DFT results

* BAsO3 (Pbcm): r²SCAN volume 12.7 Å^3/atom
* EuPdPt₂ (R-3m, rhombohedral): r²SCAN formation energy -0.83 eV per atom
* 2H-LiNbS2 (P63/mmc): r²SCAN+rVV10 formation energy -1.52 eV per atom
* Mn₂CoNiGe₂ (P-6m2, hexagonal): r²SCAN formation energy -0.25 eV per atom
* KNi₂S₃ (R-3m, rhombohedral): r²SCAN+rVV10 total magnetic moment per atom 0.00 μ_B/atom
* Sr₂MnO₃F (P4/nmm, tetragonal): r²SCAN+U max. atomic moment 3.17 μB, magnetization 0.00 T, ferromagnetic stabilization energy relative to the lowest competing magnetic order -1 meV per magnetic atom
* Mn3SBr2Cl3 (P1): r²SCAN+rVV10 volume 23.1 Å^3/atom
* MnCo (R-3m, rhombohedral): r²SCAN formation energy 0.03 eV per atom
* CrTi2O5 (C2/m): r²SCAN+U formation energy -2.93 eV per atom
* Cs₃LiBS₄ (C2/m, monoclinic): r²SCAN total magnetic moment per atom 0.00 μ_B/atom
* URu₂Rh (P4/mmm, tetragonal): r²SCAN total magnetic moment per atom 0.00 μ_B/atom
* LiSrSeF (P4/nmm): HSEsol calculated bandgap energy 4.05 eV
* Tc2GaC (P63/mmc): r²SCAN formation energy 0.04 eV per atom
* orthorhombic perovskite yttrium orthoscandate: r²SCANh volume 12.2 Å^3/atom
* LuAsTe (P4/nmm, tetragonal): r²SCAN K_0 68 GPa
* OsAsTe (P2₁/c, monoclinic): r²SCAN formation energy -0.21 eV per atom
* Rb3OCl (I4/mcm): HSE volume 31.6 Å^3/atom
* beryllium diboride (P6₃/mmc, hexagonal): r²SCAN+rVV10 total magnetic moment per atom 0.00 μ_B/atom
* α-diiron trioxide (R-3c, rhombohedral): r²SCAN ρ_calc 5.32 g/cm3, energy above the convex hull of competing phases -80 meV atom⁻¹, cohesive energy 5.26 eV per atom; vs lab value: density 5.24 g/cm³ (hexagonal), cohesive energy 5.04 eV per atom (heats of formation)
* Rb₂TlLuF₆ (P2₁/c, monoclinic): HSE volume 21.1 Å^3/atom
* La₂SnCl₂ (R-3m, rhombohedral): r²SCAN+rVV10 volume 32.5 Å^3/atom
* Cr₂Os (Fd-3m, cubic): GGA-PBE volume 12.4 Å^3/atom
* strontium dioxide (I4/mmm, tetragonal): GGA-PBE ρ_calc 4.59 g/cm3, energy above the convex hull of competing phases -61 meV atom⁻¹, cohesive energy 4.49 eV per atom; vs lab value: density 4.78 g/cm³ (tetragonal, 298 K)
* Cs₃CrTe₃ (P6₃/mcm, hexagonal): r²SCAN ρ_calc 4.21 g/cm3, energy above the convex hull of competing phases 94 meV atom⁻¹, cohesive energy 2.66 eV per atom
* Cu3Be2B2S7 (C2): GGA-PBE K_0 99 GPa
* Rb₂MnCl₅ (P4/nmm, tetragonal): r²SCAN+U+rVV10 volume 29.2 Å^3/atom
* Tc₄CH (Cmcm, orthorhombic): r²SCAN total magnetic moment per atom 0.00 μ_B/atom
* KNa₂P (Fm-3m, cubic): AFQMC on cohesion (with the RPA's size correction) AFQMC atomization energy per atom 2.04 eV per atom, correlation fraction of the cohesive energy (E_coh^corr/E_coh) 54 %
* rubidium orthovanadate (I-42m, tetragonal): r²SCAN+rVV10 ρ_calc 3.76 g/cm3, energy above the convex hull of competing phases 74 meV atom⁻¹, cohesive energy 4.67 eV per atom
* LiBaPb2MgF9 (Cm): HSE volume 13.9 Å^3/atom
* Ba₂CoSbO₆ (P4/mmm, tetragonal): r²SCAN ρ_calc 6.88 g/cm3, energy above the convex hull of competing phases 32 meV atom⁻¹, cohesive energy 5.03 eV per atom
* CaRu2Ge2 (I4/mmm): r²SCAN formation energy -0.56 eV per atom